Calculated properties

crystal	system	method	remark	C_Q (e²qQ/h) of ⁶⁷Zn [MHz]
amorphous InGaZnO4 of low density (5.24 g/cm³)	Zn atom (bonded to 4 O at 1.89 to 2.14 Å), defect-free, quenched sample 6	HSE06 on r2SCAN geometries	such values missed their lab check; a learned potential made the glass	27.1